Simulation summary

| formula | theory | remark | result |
|---|---|---|---|
| gas-phase dissociation Mo(NtBu)2⁺ → Mo(NtBu)⁺ + NtBu | ωB97M-V//ωB97X-D3(BJ) | not checked against measurements | dissociation energy at 0 K 4.29 eV |
| substrate-free 1L 2H-WS2 with one Ru adatom | HSE06 | such sites, shapes and spins missed their lab check | height of the Ru atom above the sheet's outer atomic plane (charge 0) 1.23 Å; Bader charge of the Ru atom (charge 0) 0.32 e; net spin moment (charge -1) 1 μB; distance from the Ru atom to its nearest neighbour, S (charge -1) 2.19 Å; height of the Ru atom above the sheet's outer atomic plane (charge -1) 1.13 Å; Bader charge of the Ru atom (charge -1) 0.17 e |